Compound, Space group, Case, Method, Remark, Result
Ge3SiC, C2/m, "N substituting for C, 1 in 6", r2SCAN meta-GGA, -, density of states N(E) averaged over approximately EF ± 0.4 eV 0.130 states/eV per atom
Hf10Pd5Pt, P4/mmm, mid pair, r2SCAN meta-GGA, -, shortest Pt···Pt pair distance d_min 4.627 Å
Ni2GaP, -, "(010) film, about 8 Å thick (on the ordered crystal's own axes), with Sb for the outermost P", DFT (PBEsol), -, E_vac − EF 4.6 eV
Sc6IrAs2(10-10), P-62m, 19.0 Å thick film, DFT (PBEsol), -, E_vac − EF 3.1 eV
LiBaGaP2, C2/m, "(001) surface, 8.3 Å film", r2SCAN meta-GGA, -, EA 2.1 eV
Hf3Ge3N8, C2, "silicon dopant on a germanium site (site 1 of 2), 1 of 6 replaced", PET-OMat-S (machine-learned potential), -, substitution energy -1.9 eV
PtPd3Te8, P-3m1, "In substituting for Pd (site 2 of 2), 1 in 9", r2SCAN meta-GGA, -, substitution energy 0.4 eV
AuAg2In, P-3m1, -, HSEsol, -, density of states N(E) averaged over approximately EF ± 0.2 eV 0.242 states/eV per atom; mean carrier speed at the Fermi energy 12.40 10⁵ m/s
TaCuGe2, P4/nmm, "neutral tantalum-site vacancy, 32-atom supercell, referenced to the pure elements", r²SCAN+SOC, doubtful: it includes the strain energy of another functional's geometry, formation energy E_f 1.7 eV
Sn2Sb2STe4, P-3m1, "Se substituting for Te (6-fold site), 1 in 16", rVV10, -, substitution energy -0.3 eV
RuCoSi2, P21, "(100) surface, 9.1 Å film", DFT (PBEsol), -, magnetic moment 0.0 Bohr magnetons per atom
Ir4Pt2Al3Co3, I4/mmm, -, DFT (PBEsol), -, mean atomic volume 13 Å3/atom